{"formula": "6R-CaGe2", "sg": "R-3m", "xc": "DFT (r2SCAN)", "density [g/cm³]": 4.39, "ΔE vs. competing phases [meV atom⁻¹]": -52, "E_coh per atom [eV per atom]": 3.84, "electronic density of states at the Fermi level N(E_F) [per eV per atom]": 0.11}
{"formula": "LuHfFe4", "sg": "F-43m", "xc": "DFT (r2SCAN)", "density [g/cm³]": 10.65, "ΔE vs. competing phases [meV atom⁻¹]": -4, "E_coh per atom [eV per atom]": 5.05, "electronic density of states at the Fermi level N(E_F) [per eV per atom]": 0.27}
{"formula": "CsMnN2", "sg": "Fd-3m", "xc": "r²SCAN+rVV10", "density [g/cm³]": 5.54, "ΔE vs. competing phases [meV atom⁻¹]": 56, "E_coh per atom [eV per atom]": 3.87, "electronic density of states at the Fermi level N(E_F) [per eV per atom]": 0.44}
{"formula": "BaHgSnTe4", "sg": "I-4", "xc": "DFT (r2SCAN)", "density [g/cm³]": 5.82, "ΔE vs. competing phases [meV atom⁻¹]": 26, "E_coh per atom [eV per atom]": 2.86}
{"formula": "CuAu3S4", "sg": "C2/m", "xc": "r²SCAN+rVV10", "density [g/cm³]": 7.97, "E_coh per atom [eV per atom]": 3.58}
{"formula": "LaPd2", "sg": "Fd-3m", "xc": "DFT (PBE)", "density [g/cm³]": 9.54, "ΔE vs. competing phases [meV atom⁻¹]": 42, "E_coh per atom [eV per atom]": 4.67, "electronic density of states at the Fermi level N(E_F) [per eV per atom]": 0.40}
{"formula": "Ni3SnSiP", "sg": "Cmc21", "xc": "DFT (PBEsol)", "density [g/cm³]": 7.25, "electronic density of states at the Fermi level N(E_F) [per eV per atom]": 0.29}
{"formula": "Be2(BO3)Br", "sg": "C2", "xc": "r²SCAN+rVV10", "density [g/cm³]": 2.80, "E_coh per atom [eV per atom]": 5.96}
{"formula": "(Cl3)(AsF6)", "sg": "P2/c", "xc": "r²SCAN+rVV10", "density [g/cm³]": 3.01, "ΔE vs. competing phases [meV atom⁻¹]": 13, "E_coh per atom [eV per atom]": 2.78}
{"formula": "CsCaBi", "sg": "P4/nmm", "xc": "DFT (r2SCAN)", "density [g/cm³]": 4.63, "ΔE vs. competing phases [meV atom⁻¹]": -117, "E_coh per atom [eV per atom]": 2.61}
{"formula": "NaOH·2H2O", "sg": "P4mm", "xc": "r²SCAN+rVV10", "density [g/cm³]": 1.71, "ΔE vs. competing phases [meV atom⁻¹]": 29, "E_coh per atom [eV per atom]": 3.57}
{"formula": "Li4MgN2", "sg": "R-3m", "xc": "DFT (r2SCAN)", "density [g/cm³]": 2.05, "ΔE vs. competing phases [meV atom⁻¹]": 15, "E_coh per atom [eV per atom]": 3.09}
{"formula": "Rb2MnGeCl6", "sg": "Fm-3m", "xc": "hybrid DFT (HSE06)", "density [g/cm³]": 3.05}
{"formula": "heazlewoodite (Ni3S2)", "xc": "DFT (r2SCAN)", "density [g/cm³]": 6.07, "ΔE vs. competing phases [meV atom⁻¹]": -47, "E_coh per atom [eV per atom]": 4.41, "electronic density of states at the Fermi level N(E_F) [per eV per atom]": 0.40, "lab value": "density 5.82 g/cm³ (heazlewoodite), cohesive energy 4.3 eV per atom"}
{"formula": "Na2Ba2Ir2O9", "sg": "P-3m1", "xc": "DFT (r2SCAN)", "density [g/cm³]": 7.05, "ΔE vs. competing phases [meV atom⁻¹]": 15, "E_coh per atom [eV per atom]": 4.77}
{"formula": "CdMn2O3", "sg": "Imm2", "xc": "r²SCAN+U", "density [g/cm³]": 5.26}